First-principles data

[rVV10] Hf2Se3Te (Pm), neutral Te vacancy, 24-atom cell, from the pure elements: E_form = 2.43 eV
[rVV10] Ta2CrS6 (C2/m), sheet, 1 layer: energy of cleavage = 0.41 J/m²
[GGA-PBEsol] Ba3 Ga1 Ge6 Pd3 Si2 (Fmm2): formation enthalpy = -0.61 eV per atom
[LDA] Cr1 Ge1 O4 (I4_1md): total magnetic moment per atom = 0.33 μB/atom